r2SCAN on HSE06 geometries gives the Zn_{Si} defect in sinoite (Si2N2O) (charge +1, spin 3/2, about C1 symmetry, nucleus: Si with 1 O at 1.61 Å and 3 N at 1.70 to 1.74 Å, 1.74 Å from the atom with the most spin, mean of 3 alike) (remark: not fully relaxed; the isotropic part lacks core polarization) an isotropic ²⁹Si hyperfine parameter A_iso of 10.3 MHz and an A_dip(²⁹Si) (A∥ = A_iso + 2A_dip) of 0.16 MHz.